{"formula": "CeFe2In3", "sg": "P6/mmm", "xc": "r2SCAN+SOC", "remark": "doubtful", "density of states within about 0.4 eV of the Fermi energy [states/eV per atom]": 1.207, "largest local magnetic moment (spin contribution) [μ_B]": 2.798, "maximum absolute site-resolved orbital moment m_orb [μ_B]": 0.410}
{"formula": "Pd2Mo", "sg": "I4/mmm, tetragonal", "xc": "r²SCAN", "density of states within about 0.4 eV of the Fermi energy [states/eV per atom]": 0.728}
{"formula": "Cu3LaO4", "sg": "Pm-3n, cubic", "xc": "GGA-PBEsol", "density of states within about 0.4 eV of the Fermi energy [states/eV per atom]": 0.401}
{"formula": "Sn7Ni2La3", "sg": "Cmmm, orthorhombic", "case": "-0.8% [010] uniaxial strain", "xc": "r²SCAN", "density of states within about 0.4 eV of the Fermi energy [states/eV per atom]": 0.396, "applied uniaxial stress (σ > 0 for tension) [GPa]": -0.943}
{"formula": "Ni7Pt2Pd2", "sg": "C2/m, monoclinic", "xc": "r²SCAN", "density of states within about 0.4 eV of the Fermi energy [states/eV per atom]": 1.115, "spin polarisation near the Fermi level [%]": -72.79, "largest local magnetic moment (spin contribution) [μ_B]": 0.871}
{"formula": "SnZn5Ca5Li", "sg": "Imm2, orthorhombic", "xc": "GGA-PBEsol", "density of states within about 0.4 eV of the Fermi energy [states/eV per atom]": 0.549}
{"formula": "Hf5PbSe8", "sg": "C2/m", "case": "-1% biaxial strain in the (100) plane", "xc": "rVV10", "density of states within about 0.4 eV of the Fermi energy [states/eV per atom]": 0.467, "strain energy [meV atom⁻¹]": 1.834, "mean biaxial stress (tension positive) [GPa]": -1.288}
{"formula": "NiCoPt10", "sg": "P2/m, monoclinic", "xc": "GGA-PBEsol", "remark": "not the ground state", "density of states within about 0.4 eV of the Fermi energy [states/eV per atom]": 1.217, "spin polarisation near the Fermi level [%]": -19.44, "largest local magnetic moment (spin contribution) [μ_B]": 2.041}
{"formula": "Sn2AgSe3", "sg": "C2/m, monoclinic", "case": "chemically ordered, Immm", "xc": "SCAN+rVV10", "density of states within about 0.4 eV of the Fermi energy [states/eV per atom]": 0.305}
{"formula": "LiFeI4", "sg": "P2/m", "case": "spins ferromagnetic", "xc": "vdW-DF-cx", "density of states within about 0.4 eV of the Fermi energy [states/eV per atom]": 0.846, "spin polarisation near the Fermi level [%]": -25.97, "largest local magnetic moment (spin contribution) [μ_B]": 3.448}
{"formula": "Cu2Ag2O3", "sg": "I4_1/amd, tetragonal", "case": "at a pressure of 9 GPa", "xc": "GGA-PBEsol", "remark": "doubtful", "density of states within about 0.4 eV of the Fermi energy [states/eV per atom]": 0.425, "largest local magnetic moment (spin contribution) [μ_B]": 0.110}
{"formula": "Pt3Ta2S4Se6", "sg": "P3m1, trigonal", "xc": "rev-vdW-DF2", "density of states within about 0.4 eV of the Fermi energy [states/eV per atom]": 0.348}
{"formula": "W5NbTa2", "sg": "Amm2, orthorhombic", "xc": "GGA-PBEsol", "density of states within about 0.4 eV of the Fermi energy [states/eV per atom]": 0.518, "polycrystalline shear modulus in the Voigt-Reuss-Hill approximation [GPa]": 117.5, "modulus of elasticity (Hill average) [GPa]": 308.9, "highest Γ-point phonon frequency of the simulation cell [1/cm]": 253.2, "total energy with respect to the I4/mmm-ordered phase [meV atom⁻¹]": 3.397, "Poisson's ratio ν_H in the Hill approximation": 0.314}
{"formula": "WNb2O8", "sg": "Cm, monoclinic", "xc": "r²SCAN", "density of states within about 0.4 eV of the Fermi energy [states/eV per atom]": 0.052}
{"formula": "Ni6PtPd3", "sg": "Pm, monoclinic", "case": "ordered Pm structure with 54% unlike-atom pairs", "xc": "GGA-PBEsol", "density of states within about 0.4 eV of the Fermi energy [states/eV per atom]": 1.482, "spin polarisation near the Fermi level [%]": -57.96, "largest local magnetic moment (spin contribution) [μ_B]": 0.786}
{"formula": "SnSi2", "sg": "Pmna, orthorhombic", "case": "+2% [010] uniaxial strain", "xc": "OFR2", "density of states within about 0.4 eV of the Fermi energy [states/eV per atom]": 0.139}
{"formula": "Ti6CuCo5", "sg": "Cmmm, orthorhombic", "xc": "r²SCAN", "density of states within about 0.4 eV of the Fermi energy [states/eV per atom]": 0.692, "spin polarisation near the Fermi level [%]": 44.61, "largest local magnetic moment (spin contribution) [μ_B]": 1.434}
{"formula": "Co2Ti5", "sg": "C2/c, monoclinic", "xc": "WC", "remark": "doubtful: the average over energy may be far from the value at the Fermi level itself, and can even change the other way", "density of states within about 0.4 eV of the Fermi energy [states/eV per atom]": 1.067}
{"formula": "V3SnO8", "sg": "P2", "case": "+1.5% biaxial strain in the (100) plane", "xc": "GGA-PBEsol", "density of states within about 0.4 eV of the Fermi energy [states/eV per atom]": 0.446, "spin polarisation near the Fermi level [%]": 88.68, "largest local magnetic moment (spin contribution) [μ_B]": 1.140, "strain energy [meV atom⁻¹]": 4.015, "mean biaxial stress (tension positive) [GPa]": 4.418}
{"formula": "Ga2ZnRh4Mg", "sg": "P4/mmm, tetragonal", "case": "ordered P4/mmm structure with 67% unlike-atom pairs", "xc": "r²SCAN", "density of states within about 0.4 eV of the Fermi energy [states/eV per atom]": 0.299, "total energy minus that of the P4/mmm configuration in which 100% of pairs are unlike [meV atom⁻¹]": 13.37}
{"formula": "Sn3Ge5Si6", "sg": "Cm, monoclinic", "xc": "SG4", "density of states within about 0.4 eV of the Fermi energy [states/eV per atom]": 0.107}
{"formula": "Pt4Zr2HfGe4", "sg": "Immm, orthorhombic", "case": "constrained to the HfZr2Ni4Ge4 lattice", "xc": "r²SCAN", "density of states within about 0.4 eV of the Fermi energy [states/eV per atom]": 0.247, "polycrystalline shear modulus in the Voigt-Reuss-Hill approximation [GPa]": 111.4, "modulus of elasticity (Hill average) [GPa]": 300.9, "Poisson's ratio ν_H in the Hill approximation": 0.351, "isotropic aggregate V_P [km s⁻¹]": 5.777, "polycrystalline transverse sound velocity [km s⁻¹]": 2.770}
{"formula": "IrMnSrAs2", "sg": "F222, orthorhombic", "case": "-1.6% [001] uniaxial strain", "xc": "GGA-PBEsol", "density of states within about 0.4 eV of the Fermi energy [states/eV per atom]": 0.550, "largest local magnetic moment (spin contribution) [μ_B]": 2.409, "strain energy [meV atom⁻¹]": 0.754, "applied uniaxial stress (σ > 0 for tension) [GPa]": -0.725}
{"formula": "Sn4VTe10", "sg": "P-3m1, trigonal", "xc": "r2SCAN+D3(BJ)", "remark": "doubtful: it relaxed to a cell whose proportions differ from the given one's by over 8%", "density of states within about 0.4 eV of the Fermi energy [states/eV per atom]": 0.516, "spin polarisation near the Fermi level [%]": 26.88, "largest local magnetic moment (spin contribution) [μ_B]": 2.047}